Computed values

Calculations on one Ne atom in glassy SiO₂ with r2SCAN on r2SCAN+rVV10 geometries (remark: not checked against measurements; a learned potential made the glass) yield an energy barrier for permeation from the gas phase to the highest saddle point on the most favourable path through the glass, median across 5 simulation cells of 0.36 eV and a median diffusion activation energy ED (5 cells, maximum along the most favourable pathway through the glass, measured from the most stable site) of 0.43 eV. Calculations on one triplet O2 molecule in amorphous SiBCN with 8% H (modelled as Si28B24N54C8H10) (at one cell's bottleneck, in a ring of 7 Si, 4 B and 11 N atoms, centred 1.86 Å from the nearest atom of the undisturbed glass, closest contact O to H 2.14 Å) with rev-vdW-DF2 on r2SCAN+rVV10 geometries (remark: not checked against measurements; the glass is a bond-switching model; the search can miss sites where the gas takes an electron or reacts; for the intact gas, which may also react with the glass) yield an activation energy for permeation, from the gas phase to the top of the easiest path through the glass of 0.86 eV. With r2SCAN on r2SCAN+rVV10 geometries, we obtain for one H2O molecule in glassy HfAl₂O₅ (diffusion bottleneck in a single cell, its center 1.72 Å from the closest atom of the guest-free glass, closest contact d(H–O) = 1.45 Å) (remark: not checked against measurements; a learned potential made the glass; bonds of the glass change; for the intact gas, which may also react with the glass; the gas reacts beyond the saddle) an activation energy for permeation, from the gas phase to the top of the easiest path through the glass of 2.20 eV and a diffusion barrier (highest point on the lowest-barrier path through the glass, relative to the lowest-energy site) of 2.97 eV. With rev-vdW-DF2 on r2SCAN+rVV10 geometries, we obtain for one Ne atom in hydrogenated amorphous silicon nitride (SiN:H) with 20% H (modelled as Si44N62H26) (at one cell's bottleneck, in a ring of 8 Si and 8 N atoms, centred 1.87 Å from the nearest atom of the undisturbed glass, closest contact Ne to H 2.12 Å) (remark: not checked against measurements; the glass is a bond-switching model; the barrier is only a lower bound for its path; the top is approximate, as no saddle converged) an activation energy for permeation, from the gas phase to the top of the easiest path through the glass of 1.28 eV and a diffusion barrier (highest point on the lowest-barrier path through the glass, relative to the lowest-energy site) of 1.16 eV. Calculations on one CH4 molecule in carbon-doped oxide (SiCOH) with two CH3 for every three Si (amorphous Si₂₇C₁₈O₄₅H₅₄ model) (single-cell bottleneck, center-to-nearest-atom distance 1.69 Å in the pristine glass, closest gas–glass approach 2.03 Å between H and H) with r2SCAN on r2SCAN+rVV10 geometries (remark: not checked against measurements; the glass is a bond-switching model) yield an activation energy for permeation, from the gas phase to the top of the easiest path through the glass of 0.85 eV and a diffusion barrier (highest point on the lowest-barrier path through the glass, relative to the lowest-energy site) of 0.84 eV. Calculations on one NH3 molecule in amorphous Si4O5N2 (at one cell's bottleneck, in a ring of 7 Si, 3 N and 4 O atoms, centred 2.03 Å from the nearest atom of the undisturbed glass, closest contact H to O 1.94 Å) with PBE0-D3(BJ) on r2SCAN+rVV10 geometries (remark: not checked against measurements; a learned potential made the glass; a lower path may be missing) yield an activation energy for permeation, from the gas phase to the top of the easiest path through the glass of 1.47 eV and a diffusion barrier (highest point on the lowest-barrier path through the glass, relative to the lowest-energy site) of 2.31 eV. With r2SCAN+rVV10, we obtain for one CO2 molecule in amorphous SiO₂ (OH/Si = 1/6, modeled as Si₃₆O₇₅H₆) (diffusion bottleneck in a single cell, its center 0.7 Å from the closest atom of the guest-free glass, closest contact d(O–H) = 1.97 Å) (remark: not checked against measurements; the glass is a bond-switching model; a lower path may be missing) an activation energy for permeation, from the gas phase to the top of the easiest path through the glass of 0.46 eV, a diffusion barrier (highest point on the lowest-barrier path through the glass, relative to the lowest-energy site) of 0.94 eV and a ΔE_ZPE for the barrier to permeation of 0.03 eV. Calculations on one CO molecule in organosilicate glass (SiCOH) with CH2 as a quarter of its bridges (modelled as Si32C16O48H32) (at one cell's bottleneck, in a ring of 8 Si, 2 C and 6 O atoms, centred 1.32 Å from the nearest atom of the undisturbed glass, closest contact O to H 2.35 Å) with r2SCAN on r2SCAN+rVV10 geometries (remark: not checked against measurements; the glass is a bond-switching model; the top is approximate, as no saddle converged) yield an activation energy for permeation, from the gas phase to the top of the easiest path through the glass of 0.73 eV and a diffusion barrier (highest point on the lowest-barrier path through the glass, relative to the lowest-energy site) of 0.81 eV. Calculations on one HF molecule in amorphous organosilicate dielectric (SiCOH) containing one -CH3 group per silicon atom (simulated as Si₂₂C₂₂O₃₃H₆₆) with r2SCAN on r2SCAN+rVV10 geometries (remark: not checked against measurements; the glass is a bond-switching model; in some cells a lower path may be missing, or one of the path's saddles is unconfirmed, so the barrier may be too low, or the top is approximate, as no saddle converged) yield an energy barrier for permeation from the gas phase to the highest saddle point on the most favourable path through the glass, median across 5 simulation cells of -0.05 eV and a median diffusion activation energy ED (5 cells, maximum along the most favourable pathway through the glass, measured from the most stable site) of 0.39 eV. With r2SCAN+rVV10, we obtain for one NO molecule in hydrogenated amorphous silicon carbonitride (a-SiCN:H, 39 at.% H, Si₃₆N₂₂C₂₈H₅₄ cell) (diffusion bottleneck in a single cell, its center 1.95 Å from the closest atom of the guest-free glass, closest contact d(N–H) = 2.12 Å) (remark: not checked against measurements; the glass is a bond-switching model; the search can miss sites where the gas takes an electron or reacts) an activation energy for permeation, from the gas phase to the top of the easiest path through the glass of 0.16 eV, a diffusion barrier (highest point on the lowest-barrier path through the glass, relative to the lowest-energy site) of 0.46 eV and a ΔE_ZPE for the barrier to permeation of 0.04 eV. With PBE0-D3(BJ) on r2SCAN+rVV10 geometries, we obtain for one Kr atom in glassy HfSiO₄ (passing through a ring of 3 Hf, 4 Si and 7 O at one periodic cell's bottleneck, centred 1.6 Å from the nearest atom of the undisturbed structure, closest contact 2.69 Å between Kr of the gas and O of the glass) (remark: not checked against measurements; a learned potential made the glass) an activation energy for permeation, from the gas phase to the top of the easiest path through the glass of 2.80 eV and a diffusion barrier (highest point on the lowest-barrier path through the glass, relative to the lowest-energy site) of 2.99 eV. With rev-vdW-DF2 on r2SCAN+rVV10 geometries, we obtain for one Kr atom in glassy AlN (diffusion bottleneck in a single cell, its center 0.85 Å from the closest atom of the guest-free glass, closest contact d(Kr–N) = 2.60 Å) (remark: not checked against measurements; a learned potential made the glass; bonds of the glass change; the gas only turns or shifts at the saddle; a lower path may be missing) an activation energy for permeation, from the gas phase to the top of the easiest path through the glass of 8.50 eV and a diffusion barrier (highest point on the lowest-barrier path through the glass, relative to the lowest-energy site) of 3.85 eV.